Calculated properties

Compound; Space group; Case; Theory; Remark; Result
rhombohedral Cu4Pt3; R3m; (10-10)-plane biaxial strain: +1.5%; r2SCAN; -; volume 13.7 Å³/atom
orthorhombic SnIn3Au3Co; Pmm2; ferromagnetic; optPBE-vdW; -; net magnetic moment 0.08 μB/atom
LaAgC; P4/nmm; -; r2SCAN; -; density of states within about 0.2 eV of the Fermi level 0.438 states/eV per atom
cubic In2Ir; Fm-3m; fixed IrPb2 cell; BLYP; -; "elastic constant C44 18.33 GPa; Poisson's ratio (Hill average) 0.229; longitudinal speed of sound in a polycrystal 2.542 km/s; transverse speed of sound in a polycrystal 1.508 km/s; elastic Debye temperature 165.4 K"
trigonal Sn7Si2C3; P3m1; at 2 GPa; MACE-MPA-0 (machine-learned potential); -; volume 21.0 Å³/atom
hexagonal Pd6TiGe6; P6/mmm; -; PET-OMat-S (machine-learned potential); without LO-TO splitting; highest zone-center phonon frequency 277 cm-1
cubic SnGe5N8; F-43m; -; HSE06; -; "density 6.797 g/cm³; mean distance to the nearest neighbour 1.955 Å; lattice constant a 8.341 Å; mean distance from the Ge site to its first shell of neighbours 1.986 Å"
trigonal ThNa2Sb2; P-3m1; sheared by +0.75% between the [1-100] and [11-20] axes; HSE06; -; "energy relative to the unstrained cell 0.135 meV/atom; shear stress 0.183 GPa"